Computed values

With PET-MAD-S 1.6 (machine-learned potential), we obtain for the (11-20) surface plane of Na2ThF6 in P-31m, #162 (film 5.6 angstroms in thickness) a surface formation energy of 0.40 J m⁻².
With PET-OMAD-S (machine-learned potential), we obtain for an In_{Cd} center (site 4 of 4) in CdZnO2 in Cm, #8 (site fraction 1/8) an energy of substitution of -0.91 eV.
Calculations on the (11-20) surface plane of IrRhCoNi in R3m, #160 (film 7.9 angstroms in thickness) with HISS (remark: doubtful) yield an E_vac − EF of 4.42 eV.
With HSE, we obtain for the (10-10) surface plane of GdPdTl in P-62m, #189 (film 20.0 angstroms in thickness) a total magnetic moment per atom of 2.47 μB per atom.